With r2SCAN+rVV10, we obtain for Ti₃Fe [No. 223] a density of states within about 0.4 eV of the Fermi level of 1.556 states/eV per atom.
With HISS, we obtain for an isolated sheet of C₂N₂H₅Cl [No. 36] (N = 3 layers) (remark: doubtful) an ionization energy of 8.89 eV.